First-principles data

| Compound | Space group | Case | Theory | Remark | Result | lab value |
|---|---|---|---|---|---|---|
| 15R-ZnS | R3m | (01-12) surface, ending in half a plane of S over Zn, S, Zn and S, from the bulk band edges | r2SCAN | - | EA 3.76 eV | ZnS (phase not stated): electron affinity = 3.9 eV (300 K) |
| Al0.756Ga0.244Sb | F-43m, no. 216 | chemically disordered alloy | r2SCAN+rVV10 | - | average gallium–antimony nearest-neighbour (NN) separation 2.65 Å; average aluminum–antimony nearest-neighbour (NN) separation 2.66 Å | - |
| La3AlO6 | Cmc2_1, no. 36 | (1 1 0) slab, O-terminated, with La and O beneath, from the bulk band edges | HSE06 | - | IP 5.61 eV | - |
| Ba3MgRu2O9 | P6_3/mmc, no. 194 | (10-10) slab, terminated by Ba2O2 (out of Ba2Ru2O2), with 2 O, 2 Ru (out of Ba2Ru2O2) and 4 O beneath | r2SCAN | - | surface energy γ 1.22 J/m2 | - |
| Ca2FeSbO6 | P21/c | (001) surface, ending in 2 O over FeSb, from the bulk band edges | HSE06 | - | IP 7.01 eV | - |
| CuHgSeBr | Pmma | interstitial Br | HSE06 | - | transition level ε(+1/0) measured from the VBM 0.38 eV; transition level ε(+1/0) measured down from the CBM 1.43 eV; transition level ε(0/−1) measured from the VBM 1.33 eV; transition level ε(0/−1) measured down from the CBM 0.49 eV | - |
| Al7BN8 | Cm, no. 8 | substitutional beryllium impurity at the boron site (BeB) | r2SCAN with HSE06 band edges | further charges may be stable | transition level ε(0/−1) measured from the VBM 1.06 eV; transition level ε(0/−1) measured down from the CBM 4.02 eV | - |
| Y3ScO6 | R-3 | Y on Sc's site, site 3b at 0 0 0.5 | DD-RSH-CAM | - | transition level ε(0/−1) measured from the VBM 6.86 eV; transition level ε(0/−1) measured down from the CBM 0.68 eV; transition level ε(−1/−2) measured from the VBM 7.07 eV; transition level ε(−1/−2) measured down from the CBM 0.48 eV | - |